SrAlZn₂Ga [Imm2] was studied in PBEsol (remark: without LO-TO splitting), where its top zone-centre optical mode equals 254 cm^-1.

Within r2SCAN+D3(BJ), Sc2AsPSe8 [P1] (remark: without LO-TO splitting) is found to have a top zone-centre optical mode of 426 cm^-1.

CuPt-ordered InAlP₂ [R3m] (biaxial ε_∥ = -2%, (0001) plane) was studied in r²SCAN (remark: without LO-TO splitting), where its top zone-centre optical mode equals 431 cm^-1.

Within PBEsol, CaMnSi₂O₆ [R-3] (under uniaxial strain of -3% in the [11-20] direction) (remark: without LO-TO splitting) is found to have a top zone-centre optical mode of 1046 cm^-1.

MgSc₂CSb [P4/mmm] was studied in PBEsol (remark: without LO-TO splitting), where its top zone-centre optical mode equals 602 cm^-1.

Y₂BiO₂ [I4/mmm] (under uniaxial strain of +1.5% in the [100] direction) was studied in HSE06 (remark: without LO-TO splitting), where its top zone-centre optical mode equals 537 cm^-1.

Within HISS, NiAlP [F-43m] (remark: without LO-TO splitting) is found to have a top zone-centre optical mode of 320 cm^-1.

Within MACE-MPA-0 (machine-learned potential), SiGe₉ [I-4m2] (remark: without LO-TO splitting) is found to have a top zone-centre optical mode of 343 cm^-1.

Within r²SCAN, Nb₂Co₃Al [Cmmm] (remark: without LO-TO splitting) is found to have a top zone-centre optical mode of 398 cm^-1.

InAl₅P₃Sb₃ [P3m1] was studied in PET-MAD-S 1.6 (machine-learned potential) (remark: without LO-TO splitting), where its top zone-centre optical mode equals 424 cm^-1.

WPtCd [P4/nmm] was studied in HSE06 (remark: without LO-TO splitting), where its top zone-centre optical mode equals 225 cm^-1.

Within HSE06, Cu₂HgGeSe₂Te₂ [Fmm2] (remark: without LO-TO splitting) is found to have a top zone-centre optical mode of 257 cm^-1.

BaAg₂Sn₂ [I4/mmm] (biaxial ε_∥ = +0.75%, (100) plane) was studied in r²SCAN (remark: without LO-TO splitting), where its top zone-centre optical mode equals 145 cm^-1.

cubic hafnium(IV) nitride [I-43d] (under uniaxial strain of +3% in the [110] direction) was studied in HISS (remark: without LO-TO splitting), where its top zone-centre optical mode equals 734 cm^-1.

Within PBEsol, Nb8AsP7 [Cmm2] (at 12 GPa) (remark: without LO-TO splitting) is found to have a top zone-centre optical mode of 448 cm^-1.

HfZrPtTe6 [P3m1] was studied in r2SCAN+D3(BJ) (remark: without LO-TO splitting), where its top zone-centre optical mode equals 225 cm^-1.

Within Stillinger-Weber (force field), Cd4Zn3S6Se [R3m] (-1% biaxial strain in the (0001) plane) (remark: without LO-TO splitting) is found to have a top zone-centre optical mode of 451 cm^-1.

Within PBEsol, Mo₂Ru₃ [I4/mmm] (remark: without LO-TO splitting) is found to have a top zone-centre optical mode of 231 cm^-1.

Al₃PSb₂ [P3m1] was studied in PBEsol (remark: without LO-TO splitting), where its top zone-centre optical mode equals 413 cm^-1.

Within r²SCAN, α-magnesium sesquicarbide (ε_biax = -3.6% in the (001) plane, all other strains zero) (remark: without LO-TO splitting) is found to have a top zone-centre optical mode of 1819 cm^-1.

Sr2NiSi3 [Pmm2] was studied in HSE06 (remark: without LO-TO splitting), where its top zone-centre optical mode equals 444 cm^-1.

TaAuAl [P6₃/mmc] was studied in r²SCAN (remark: without LO-TO splitting), where its top zone-centre optical mode equals 330 cm^-1.

CuAuSn [I4/mmm] (biaxial ε_∥ = +1%, (001) plane) was studied in PBEsol (remark: without LO-TO splitting), where its top zone-centre optical mode equals 182 cm^-1.

Ga4Al3P3Sb4 [R3m] (+2.25% shear strain between [0001] and [1-100]) was studied in SevenNet-l3i5 (machine-learned potential) (remark: without LO-TO splitting), where its top zone-centre optical mode equals 391 cm^-1.